## fluorinated monoclinic HfO2(-111), with 18.3 F per nm², Cl atom (bonded to Ti, and to Hf of the surface) of intact adsorbed TiCl4, coverage 0.76 per nm²
HSE06 ΔSCF on r2SCAN+rVV10 geometries results
remark: its lab check passed, but had no case like this; the surface is metastable, as it has a lower form; partly dissociated, with a bond stretched by over 18%; a bond of the surface opens
EB(Cl 2p3/2) (adsorbate-free surface E_vac = 0, calibrated to one experimental line): 205.46 eV